Simulation summary

- RuIrCu3Al5 (Cm): MACE-MPA-0 (machine-learned potential) shear modulus (VRH average) 61.34 GPa, E_Hill 157.3 GPa, max. Γ phonon freq. (computed cell) 343.9 cm^-1, ΔE_mix vs. C2/m Ir2Cu3Al5 and C2/m Ru2Cu3Al5 0.875 meV per atom, Poisson's ratio (Hill) 0.282, longitudinal sound velocity vl (polycrystalline) 5.342 km s⁻¹
- Na2CaMgBr6 (R3): PET-MAD-S 1.6 (machine-learned potential) shear modulus (VRH average) 11.59 GPa, E_Hill 30.14 GPa, single-crystal elastic constant C11 38.50 GPa, single-crystal elastic constant C12 16.17 GPa, single-crystal elastic constant C13 19.43 GPa, single-crystal elastic constant C33 38.77 GPa
- SrPdAgAs2 (P4/nmm): PET-OMat-S (machine-learned potential) shear modulus (VRH average) 25.56 GPa, E_Hill 68.68 GPa, single-crystal elastic constant C11 108.6 GPa, single-crystal elastic constant C12 47.51 GPa, single-crystal elastic constant C13 59.71 GPa, single-crystal elastic constant C33 107.6 GPa
- Sr3In4Ge2 (C2/m): PET-OMAD-S (machine-learned potential) shear modulus (VRH average) 24.68 GPa, E_Hill 61.04 GPa, Poisson's ratio (Hill) 0.237, longitudinal sound velocity vl (polycrystalline) 3.509 km s⁻¹, transverse sound velocity vt of the polycrystalline aggregate 2.061 km s⁻¹, elastic Debye temperature θD 225.2 K
- Na2SnI3Cl (Amm2): PET-OMat-S (machine-learned potential) shear modulus (VRH average) 6.51 GPa, E_Hill 16.33 GPa, max. Γ phonon freq. (computed cell) 153.7 cm^-1, ΔE_mix vs. Cmmm Na2SnI4 and Cmmm Na2SnCl4 11.21 meV per atom, Poisson's ratio (Hill) 0.253, longitudinal sound velocity vl (polycrystalline) 2.314 km s⁻¹
- Sc6Sb5Se (C2/m): PET-OMAD-S (machine-learned potential) shear modulus (VRH average) 39.39 GPa, E_Hill 99.26 GPa, Poisson's ratio (Hill) 0.260, longitudinal sound velocity vl (polycrystalline) 4.655 km s⁻¹, transverse sound velocity vt of the polycrystalline aggregate 2.652 km s⁻¹, elastic Debye temperature θD 305.7 K
- BaPb4Te4S (Immm): PET-OMat-S (machine-learned potential) shear modulus (VRH average) 15.31 GPa, E_Hill 40.38 GPa, max. Γ phonon freq. (computed cell) 147.5 cm^-1, ΔE_mix vs. Immm BaPb4Te5 and Immm BaPb4S5 9.091 meV per atom, Poisson's ratio (Hill) 0.319, longitudinal sound velocity vl (polycrystalline) 2.846 km s⁻¹
- Rb2Li2SeTe (P4mm): PET-OMat-S (machine-learned potential) shear modulus (VRH average) 12.02 GPa, E_Hill 29.79 GPa, single-crystal elastic constant C11 36.94 GPa, single-crystal elastic constant C12 10.17 GPa, single-crystal elastic constant C13 12.28 GPa, single-crystal elastic constant C33 28.70 GPa
- NbRhAl2 (Cmmm): PET-OMat-S (machine-learned potential) shear modulus (VRH average) 80.31 GPa, E_Hill 206.5 GPa, single-crystal elastic constant C11 286.3 GPa, single-crystal elastic constant C12 78.11 GPa, single-crystal elastic constant C13 126.8 GPa, single-crystal elastic constant C33 213.5 GPa
- RuCo4InGa2 (I4/mmm): PET-OMat-S (machine-learned potential) shear modulus (VRH average) 60.71 GPa, E_Hill 161.8 GPa, max. Γ phonon freq. (computed cell) 275.7 cm^-1, Poisson's ratio (Hill) 0.332, longitudinal sound velocity vl (polycrystalline) 5.040 km s⁻¹, transverse sound velocity vt of the polycrystalline aggregate 2.526 km s⁻¹
- Sc3CuZn3Si2 (P-62m): SevenNet-l3i5 (machine-learned potential) shear modulus (VRH average) 38.72 GPa, E_Hill 103.2 GPa, single-crystal elastic constant C11 137.8 GPa, single-crystal elastic constant C12 73.78 GPa, single-crystal elastic constant C13 87.87 GPa, single-crystal elastic constant C33 159.6 GPa
- Pd3AuSn (C2/c): MACE-MPA-0 (machine-learned potential) shear modulus (VRH average) 24.93 GPa, E_Hill 70.34 GPa, Poisson's ratio (Hill) 0.411, longitudinal sound velocity vl (polycrystalline) 3.629 km s⁻¹, transverse sound velocity vt of the polycrystalline aggregate 1.413 km s⁻¹, elastic Debye temperature θD 185.9 K
- CaY6Se8 (Fm-3m): PET-MAD-S 1.6 (machine-learned potential) shear modulus (VRH average) 38.10 GPa, E_Hill 95.27 GPa, single-crystal elastic constant C11 156.8 GPa, single-crystal elastic constant C12 16.94 GPa, single-crystal elastic constant C44 24.75 GPa, Poisson's ratio (Hill) 0.250
- FePt5Ni6 (Immm): PET-OMat-S (machine-learned potential) shear modulus (VRH average) 84.14 GPa, E_Hill 218.6 GPa, Poisson's ratio (Hill) 0.299, longitudinal sound velocity vl (polycrystalline) 4.466 km s⁻¹, transverse sound velocity vt of the polycrystalline aggregate 2.392 km s⁻¹, elastic Debye temperature θD 338.1 K
- Cu3AgCd2Ge2Te8 (C2): PET-MAD-S 1.6+D3(BJ) (machine-learned potential) shear modulus (VRH average) 17.94 GPa, E_Hill 48.05 GPa, max. Γ phonon freq. (computed cell) 226.4 cm^-1, ΔE_mix vs. I-42m Cu2CdGeTe4 and I-42m Ag2CdGeTe4 2.964 meV per atom, Poisson's ratio (Hill) 0.339, longitudinal sound velocity vl (polycrystalline) 3.489 km s⁻¹
- Eu2SeS3 (Imm2): PET-OMat-S (machine-learned potential) shear modulus (VRH average) 19.24 GPa, E_Hill 48.81 GPa, max. Γ phonon freq. (computed cell) 385.1 cm^-1, ΔE_mix vs. Immm EuSe2 and Immm EuS2 -7.047 meV per atom, Poisson's ratio (Hill) 0.269, longitudinal sound velocity vl (polycrystalline) 3.420 km s⁻¹
- Hf3TiBi2P2 (P3m1): PET-MAD-S 1.6 (machine-learned potential) shear modulus (VRH average) 66.52 GPa, E_Hill 167.4 GPa, single-crystal elastic constant C11 182.0 GPa, single-crystal elastic constant C12 72.35 GPa, single-crystal elastic constant C13 87.30 GPa, single-crystal elastic constant C33 183.2 GPa
- Ni12AlAgCu2 (P-1): SevenNet-l3i5 (machine-learned potential) shear modulus (VRH average) 62.07 GPa, E_Hill 168.2 GPa, max. Γ phonon freq. (computed cell) 311.5 cm^-1, ΔE_mix vs. C2/m Ni6AgCu and C2/m Ni6AlCu -0.203 meV per atom, Poisson's ratio (Hill) 0.355, longitudinal sound velocity vl (polycrystalline) 5.620 km s⁻¹
- Co4Ni3 (Immm): EAM (force field) shear modulus (VRH average) 111.2 GPa, E_Hill 288.9 GPa, Poisson's ratio (Hill) 0.299, longitudinal sound velocity vl (polycrystalline) 6.869 km s⁻¹, transverse sound velocity vt of the polycrystalline aggregate 3.675 km s⁻¹, elastic Debye temperature θD 535.7 K
- AuAg4 (I4/m): EAM (force field) shear modulus (VRH average) 33.09 GPa, E_Hill 89.83 GPa, single-crystal elastic constant C11 140.0 GPa, single-crystal elastic constant C12 80.76 GPa, single-crystal elastic constant C13 93.44 GPa, single-crystal elastic constant C33 128.7 GPa
- Si8C2SnGe5 (Fmm2): PET-MAD-S 1.6 (machine-learned potential) shear modulus (VRH average) 55.50 GPa, E_Hill 138.9 GPa, max. Γ phonon freq. (computed cell) 571.6 cm^-1, ΔE_mix vs. P-4m2 Si4CGe3 and P-4m2 Si4CSn3 19.46 meV per atom, Poisson's ratio (Hill) 0.252, calculated Vickers hardness (empirical relation) 8.381 GPa
- Sn2Ge3Si (Cm): DFT-r2SCAN shear modulus (VRH average) 43.62 GPa, E_Hill 106.0 GPa, Poisson's ratio (Hill) 0.215, longitudinal sound velocity vl (polycrystalline) 4.835 km s⁻¹, transverse sound velocity vt of the polycrystalline aggregate 2.912 km s⁻¹, elastic Debye temperature θD 323.6 K
- Sr3Au4Al2 (C2/m): PET-OMAD-S (machine-learned potential) shear modulus (VRH average) 19.33 GPa, E_Hill 51.92 GPa, Poisson's ratio (Hill) 0.343, longitudinal sound velocity vl (polycrystalline) 3.088 km s⁻¹, transverse sound velocity vt of the polycrystalline aggregate 1.510 km s⁻¹, elastic Debye temperature θD 174.9 K
- HfAuAl (P-6m2): PET-OMat-S (machine-learned potential) shear modulus (VRH average) 65.24 GPa, E_Hill 167.2 GPa, single-crystal elastic constant C11 240.0 GPa, single-crystal elastic constant C12 96.21 GPa, single-crystal elastic constant C13 80.41 GPa, single-crystal elastic constant C33 171.9 GPa